[PBEsol] La2PdNiPb2 in P-6m2: C33 = 66.21 GPa, C44 = 40.77 GPa, ν (Hill average) = 0.328, speed of sound (longitudinal, polycrystalline) = 3.355 km s⁻¹, polycrystalline shear wave velocity = 1.697 km s⁻¹, Debye characteristic temperature from elastic data = 196.5 K
[r²SCAN] CdGd3O in R-3m, -2% uniaxial strain along [0001]: net magnetization = 0.0 μB/atom
[mBEEF] Ba1 Cl1 Se2 Y1 in P4/mmm: formation enthalpy = -2.2 eV per atom
[LDA+U] H4MnO2Cl2 in C2/m (remark: not the ground state): m_e* = 0.43 m_0